DFT results

| Compound | Symmetry | Case | Functional | Result |
|---|---|---|---|---|
| tetragonal TaZnAl2 | I-4m2 | - | SevenNet-l3i5 (machine-learned potential) | incompressibility 125 GPa |
| SrCd2Hg6 | Immm | - | PBEsol | E_f -0.20 eV/atom |
| rhombohedral In6AlAs6P | R3m | -3% biaxial strain parallel to (0001), zero out-of-plane strain | r2SCAN | elastic strain energy 24.79 meV/atom; average in-plane normal stress (+ tensile, − compressive) -5.149 GPa |
| monoclinic CaPdGa | P21/c | under biaxial strain of +2% in the (100) plane | r2SCAN | a-axis length 5.830 Å; unit-cell edge length b 5.913 Å; unit cell dimension c 8.089 Å; crystallographic density Dx 5.663 g/cm3; average nearest-neighbour interatomic distance 2.659 Å; minimum first-shell distance around Ga 2.477 Å |
| cubic LiScRhSb | F-43m | - | BLYP | elastic stiffness c44 59.14 GPa; Hill-averaged Poisson ratio 0.320; polycrystalline longitudinal sound velocity 4.876 km s⁻¹; S-wave velocity of the polycrystalline material 2.509 km s⁻¹; ΘD (elastic) 321.6 K |
| Zr2Ta3Cr | R-3m | - | PET-OMAD-S (machine-learned potential) | mean atomic volume 18.4 Å3/atom |
| Mg2PbCl6 | P-31m | +3% biaxial strain in the (0001) plane | PBEsol | conduction-band effective mass 0.80 m_e |
| D019 WCo3 | P63/mmc | under biaxial strain of +1.6% in the (10-10) plane | MS1 | magnetic moment per atom 0.49 μB per atom |